Task: estimate the r2SCAN shifted to the HSE06 gap result for KEu(SeO₄)₂ (P-1, No. 2).
Answer: static index of refraction (electronic only) 1.72, high-frequency relative permittivity 2.98, n at 589 nm 1.77, static electronic birefringence 0.050, optical anisotropy Δn (589 nm) 0.064 and reciprocal dispersive power 17

Task: estimate the r2SCAN result for ordered SrNi₂Ge₀.₅Si₀.₅ (P-3m1, No. 164).
Answer: Sr 4d projected DOS at the Fermi level (states/eV per Sr atom) 0.31, Ni 3d projected DOS at the Fermi level (states/eV per Ni atom) 0.56, Ge 4s projected DOS at the Fermi level (states/eV per Ge atom) 0.023, Ge 4p projected DOS at the Fermi level (states/eV per Ge atom) 0.40 and Si 3p projected DOS at the Fermi level (states/eV per Si atom) 0.40

Task: estimate the r2SCAN+U shifted to the HSE06 gap result for BiCrSbO6 (P42nm).
Answer: static index of refraction (electronic only) 3.41, high-frequency relative permittivity 11.6, n at 589 nm 1.87, static electronic birefringence 0.894, optical anisotropy Δn (589 nm) 1.533 and direct absorption edge (α = 1 μm⁻¹) 0.96 eV

Q: What does r2SCAN+rVV10 give for Rb2EuCl5 (Pnma)?
A: The ΔE_hull is 0.0 meV atom⁻¹, the atomization energy per atom is 3.73 eV per atom and the mass per unit volume is 3.62 g cm⁻³.